Computed values

We ran PBE on B2 AuZn (ε = +1% along [111], all other strain components zero) and found that its frequency of the lowest Γ-point optical mode (negative values denote imaginary frequencies) is 147.0 cm⁻¹.